PBEsol gives a 5-atom Sn cluster on the bare MgO(100) surface (most favorable adsorption geometry found, cluster unreacted with the surface) (remark: the same calculation in r2SCAN+rVV10 missed its lab check; the program warned about an electronic state) a binding energy per atom against free atoms (positive if bound) of 2.92 eV.

HSE06+D3(BJ)//r2SCAN+rVV10 predicts that Sn_2 on bare Si(100)-p(2×2) with tilted (buckled) dimers (most favorable adsorption geometry found, cluster unreacted with the surface) (remark: the same calculation in r2SCAN+rVV10 missed its lab check; the program warned about an electronic state) has a binding energy per atom against free atoms (positive if bound) of 3.73 eV.

PBEsol gives Pt cluster with 2 atoms on a free-standing MoS2 single layer containing V_S at one in 16 top S sites (most favorable adsorption geometry found, cluster unreacted with the surface) (remark: the same calculation in r2SCAN+rVV10 missed its lab check; a much lower form may have been missed; the program warned about an electronic state; the flat form isn't level) a binding energy per atom against free atoms (positive if bound) of 4.96 eV.

HSE06+D3(BJ)//r2SCAN+rVV10 predicts that a 4-atom ruthenium cluster on the α-cristobalite SiO2(101) surface functionalized with 4.9 NH2 groups per nm² (most favorable adsorption geometry found, cluster unreacted with the surface) (remark: the same calculation in r2SCAN+rVV10 missed its lab check; may include a change of the surface itself; the surface is metastable, as it has a lower form; the flat form isn't level) has a binding energy per atom against free atoms (positive if bound) of 2.63 eV and an energy to split into adsorbed clusters of 2 and 2 atoms of 1.72 eV.

RPBE predicts that a 6-atom Pd cluster on bare TiN(111), ending in Ti (lowest form found, unreacted with the surface) (remark: the same calculation in r2SCAN+rVV10 missed its lab check; a larger cell may hold a lower, longer shape; the slab's magnetism may be an artefact) has a binding energy per atom against free atoms (positive if bound) of 4.14 eV, an energy to split into adsorbed clusters of 4 and 2 atoms of 0.37 eV and an energy to split into adsorbed clusters of 3 and 3 atoms of 0.43 eV.

PBEsol gives a 6-atom Sn cluster on hydroxylated α-Al2O3(0001), with 15.3 bridging OH per nm² (lowest form found, unreacted with the surface) (remark: the same calculation in r2SCAN+rVV10 missed its lab check; the program warned about an electronic state) a binding energy per atom against free atoms (positive if bound) of 3.00 eV.